[HSE06 on r2SCAN geometries] amorphous In-Ga-Zn-O (In:Ga:Zn = 1:3:6), O atom (bonded to 1 In and 4 Zn; 3.10 Å from the defect) at interstitial H (charge +1; as a hydroxyl; nearest metals Zn at 2.4 Å, Zn at 2.4 Å, Zn at 2.5 Å, In at 2.8 Å and Ga at 2.8 Å) (remark: such values missed their lab check; a learned potential made the glass; includes a lasting rearrangement of the glass): ¹⁷O quadrupole coupling C_Q (eQV_zz/h) = 1.53 MHz
[r2SCAN] amorphous ternary oxide containing gallium and zinc in a mole ratio of 1 to 5, O atom (bonded to 1 Ga and 2 Zn at 1.80 to 1.98 Å), defect-free, melt-quenched sample 6 (remark: such values missed their lab check; a learned potential made the glass): ¹⁷O quadrupole coupling C_Q (eQV_zz/h) = 4.34 MHz, electric field gradient asymmetry parameter = 0.33